First-principles data

* ZnGaF$_5$ in Immm, +3% uniaxial deformation along [100]: HSE unit-cell edge length a 3.823 Å, unit-cell parameter b 6.269 Å, unit-cell parameter c 7.555 Å, crystallographic density D$_x$ 4.220 g/cc, average nearest-neighbor distance 1.886 Å, shortest center-to-vertex distance in the F coordination polyhedron 1.879 Å
* manganese(II) selenide (MnSe) in P6$_3$/mmc, 90° spiral spin structure: HSE total magnetic moment per atom 0.00 μB/atom
* BaPbTi$_2$O$_6$ in Pmm2: r²SCAN crystallographic density D$_x$ 6.922 g/cc, average nearest-neighbor distance 2.045 Å, unit-cell edge length a 3.945 Å, unit-cell parameter b 7.878 Å, unit-cell parameter c 4.139 Å, average distance from the Ti site to its 6 nearest neighbors 2.014 Å
* Cd3CaO4 in Cmmm, -0.5% biaxial strain in the (001) plane: HSE unit-cell edge length a 6.645 Å, unit-cell parameter b 9.419 Å, unit-cell parameter c 3.383 Å, crystallographic density D$_x$ 6.922 g/cc, average nearest-neighbor distance 2.352 Å, shortest center-to-vertex distance in the Cd coordination polyhedron 2.345 Å
* SnSi3Te8 in C2: N12 average electron effective mass 0.49 m_e
* FePd$_2$Ni in P2/m, at p = 12 GPa: LDA density of states within about 0.2 eV of the Fermi energy 0.990 states/eV per atom, Fermi velocity averaged over the Fermi surface 2.989 10⁵ m/s, spin polarisation near the Fermi level -67.36 %, maximum local spin moment 2.892 μB
* MgSc$_3$Pt$_2$ in P4/mmm: GGA-PBEsol V/N 18.8 Å3/atom
* HgAlNO in Pmma: LDA (remark: doubtful: it includes the strain energy of another functional's geometry) enthalpy of formation -1.38 eV/atom
* Rh$_6$PdPt in Cmmm: r²SCAN V/N 14.0 Å3/atom
* stannite-type Cu$_2$CdSiTe$_4$: PET-MAD-S 1.6 (machine-learned potential) G$_H$ 21.96 GPa, VRH-averaged elastic modulus E 57.80 GPa, elastic stiffness constant C$_{11}$ 71.81 GPa, elastic stiffness constant C$_{12}$ 45.14 GPa, elastic stiffness constant C$_{13}$ 42.84 GPa, elastic stiffness constant C$_{33}$ 66.92 GPa
* RuAuCd$_2$In$_2$ in P4/mmm: GGA-PBEsol (remark: doubtful) density of states within about 0.4 eV of the Fermi energy 0.526 states/eV per atom
* Ba2STe in P4/nmm: DD-PBE0 calculated direct band gap 2.843 eV
* ZnPbTi4N2 in P-6m2: r²SCAN+rVV10 crystallographic density D$_x$ 7.353 g/cc, average nearest-neighbor distance 2.288 Å, unit-cell edge length a 3.088 Å, unit-cell parameter c 13.46 Å, average distance from the Ti site to its 3 nearest neighbors 2.091 Å
* Cs4BiPO5 in Cm: GGA-PBEsol minimum optical phonon frequency ω$_{min}$ at the Γ point (imaginary modes negative) 22.01 1/cm, average high-frequency dielectric constant 3.737, energy at which optical absorption first reaches 10 per micrometre 2.023 eV, R at 589 nm 24.87 %, 589 nm refractive index 2.704, extinction coefficient at 589 nm 0.822
* Rb$_2$MgMnF$_6$ in Fm-3m, spin polarisation off: r²SCAN V/N 13.2 Å3/atom
* RbKNaSb in P63mc: GGA-PBEsol minimum optical phonon frequency ω$_{min}$ at the Γ point (imaginary modes negative) 37.08 1/cm
* LaFeCN in P4/nmm, at p = 10 GPa: r²SCAN volumetric strain -4.566 %
* chalcopyrite CdSiAs2 in I-42d: vdW-DF2 hole conductivity effective mass (directional harmonic mean) 0.084 m_e
* Li2ZnGeSe4 in Pmn21: GGA-PBEsol average electron effective mass 0.20 m_e
* alpha-diplatinum silicide, (100) biaxial strain, ε = +1.2%: GGA-PBEsol density of states within about 0.2 eV of the Fermi energy 0.246 states/eV per atom, Fermi velocity averaged over the Fermi surface 10.83 10⁵ m/s, strain energy 3.079 meV atom⁻¹, average in-plane normal stress (+ tensile, − compressive) 2.656 GPa
* Ag3Cd in Pm-3m, on the lattice of Ag3In: r²SCAN calculated electronic band gap 0.00 eV
* Ta$_2$Pt$_2$SiGe in Pm: HISS calculated electronic band gap 0.00 eV
* K2NaYCl6 in R-3, +1.5% biaxial strain in the (0001) plane: SevenNet-0 (machine-learned potential) strain energy 1.239 meV atom⁻¹, average in-plane normal stress (+ tensile, − compressive) 0.430 GPa
* Mn$_3$CuAl$_4$ in Pmmm: r²SCAN (remark: doubtful: it includes the strain energy of another functional's geometry) enthalpy of formation -0.22 eV/atom
* Mn2FePtNi8 in Cm: PET-OMat-S (machine-learned potential) minimum optical phonon frequency ω$_{min}$ at the Γ point (imaginary modes negative) 103.4 1/cm
* LaW2Si2C in P4/mmm: vdW-DF2 enthalpy of formation -0.27 eV/atom
* 8H-carborundum, (11-20) biaxial strain, ε = -1.6%: r²SCAN calculated direct band gap 3.253 eV; vs experiment: unstrained SiC (3C, F-43m): smallest direct gap 6.0 eV (298 K)
* In$_2$Al$_2$PAs$_3$ in Cmm2, (001) in-plane biaxial strain of +3%, no out-of-plane cell relaxation: HSE calculated direct band gap 1.325 eV, strain energy 20.49 meV atom⁻¹, average in-plane normal stress (+ tensile, − compressive) 4.163 GPa
* Cu$_2$AlGaSSe$_3$ in P1: TM (remark: doubtful: it includes the strain energy of another functional's geometry) enthalpy of formation -0.51 eV/atom
* MgPd$_2$Zn in P4/mmm, P4/mmm atomic arrangement with 33% mixed pairs: GGA-PBEsol V/N 14.6 Å3/atom
* Ti$_4$GeSSe$_9$ in Cm, fixed Sn$_4$GeSSe$_9$ cell: r²SCAN+D3(BJ) calculated direct band gap 0.404 eV
* Fe6InSb in P4/mmm: PET-OMat-S (machine-learned potential) minimum optical phonon frequency ω$_{min}$ at the Γ point (imaginary modes negative) 110.9 1/cm